Calculated properties

With r2SCAN on r2SCAN+rVV10 geometries, we obtain for reacted Hf(OiPr)4 (split into C9H21HfO3 (on O) and C3H7O (on Si)) on amorphous SiO₂ with a surface Si-CH₃ density of 4.1 nm⁻² (0.34 nm⁻² coverage) (remark: one small patch, and a learned potential made the glass; other products may be lower) a ΔE_vac relative to the adsorbate-free surface of -0.29 eV. Calculations on thermal ALD of Al3Sc on Al/Sc-terminated Al3Sc(111) from ScBr3, then Al(CH3)2Cl, then H2 (doses: 10 Pa for 2 s then 100 Pa for 10 s then 100 Pa for 10 s, with 5 s purges) with a mean-field microkinetic model on rev-vdW-DF2 (worse than guessing on published processes) (remark: this model missed its lab check; saturation is unsure, as dense layers rebuild the surface; no growth of Al3Sc, with solid C favoured; that may be false, as this functional puts deposition too far uphill; not yet steady; growth may be false, as a reactant would probably just condense) yield a net areal density of Al atoms added per cycle at 100 °C of 0.24 atoms/nm², a net areal density of Al atoms added per cycle at 200 °C of 0.048 atoms/nm² and a net areal density of Sc atoms added per cycle at 200 °C of 0.018 atoms/nm². Calculations on Ru (Fm-3m) (fully relaxed (111)[11-2] shear deformation) with r2SCAN (remark: past the first instability in r2SCAN) yield a volumetric strain at a shear strain of 10.5% of 0.4 %, a volumetric strain at a shear strain of 14% of 0.8 %, a volumetric strain at a shear strain of 17.5% of 1.2 %, a volumetric strain at a shear strain of 21% of 1.6 % and a volumetric strain at a shear strain of 24.5% of 2.0 %. With r2SCAN on r2SCAN+rVV10 geometries, we obtain for the reaction Ga-O + H2 → Ga-H + H-O of one molecule with one Ga-O bond in a-Ga₂O₃ (scission of a representative 1.87 Å bond, with 4 O around the attacked gallium and 3 Ga around the leaving oxygen, whose other bonds lie 111° and 121° from it) (remark: the same calculation in r2SCAN+rVV10 missed its lab check on reaction energies; a learned potential made the glass; other bonds change too; the search is unsure in glasses with a metal; reducing the cations instead may be far more favourable) a reaction energy ΔE referenced to the isolated molecule and the bare glass, negative if favorable of 1.31 eV. Calculations on a Zn atom (bonded to 4 O; 2.82 Å from the defect) at interstitial H (charge -1; as H on metal; nearest metals Zn at 1.7 Å, Ga at 1.7 Å, Zn at 2.8 Å, Ga at 3.1 Å and Ga at 3.1 Å) in amorphous gallium zinc oxide with an atomic Ga:Zn ratio of 5:1 with HSE06 on r2SCAN geometries (remark: such values missed their lab check; a learned potential made the glass; usually not the lowest form at this charge) yield a ⁶⁷Zn NQCC (C_Q) of -17.6 MHz. Calculations on [Y(C₄H₃O₆)(H₂O)₆] in aqueous solution (capped square antiprismatic, singlet, ligand bound by 1 alcohol O and 2 carboxyl O, protonated at alcohol O; ligand, in any protonation state: L-tartrate) with B3LYP-D4/C-PCM with no outer waters yield a distance from the most positive H to its bonded O atom of 0.970 Å, a ZPE of 587.9 kJ/mol and a coordination number of yttrium of 9. Calculations on a Ce-on-Be substitution (CeBe) in wurtzite BeO (P6₃mc) with r2SCAN yield a shortest Ce–O separation, defect charge +2 of 2.04 Å, a magnitude of the Ce displacement from its lattice site for defect charge +2 of 0.02 Å, a shortest Ce–O separation, defect charge +1 of 2.12 Å, a magnitude of the Ce displacement from its lattice site for defect charge +1 of 0.04 Å, a shortest Ce–O separation, defect charge 0 of 2.14 Å and a magnitude of the Ce displacement from its lattice site for defect charge 0 of 0.12 Å. Calculations on a Si vacancy near the interface of ZrO2/SiO2 on Si(001) (7.2 Å into the Si from interface 1, the upper (001) face of Si against SiO2, at a site bonded to 4 Si) with r2SCAN (remark: one site in one model; a nearby site is lower; a lower state of another sort isn't counted; the same calculation in HSE06 missed its lab check) yield a spacing of the (q/q−1) and (q+1/q) charge transition levels, U_eff = ε(q/q−1) − ε(q+1/q), at q = +1 of 0.38 eV.